Calculated properties

crystal & symmetry & theory & volume per atom [A^3/atom] \\
\hline
CrIr2V3O12 & Imma & r2SCAN+U & 13.6 \\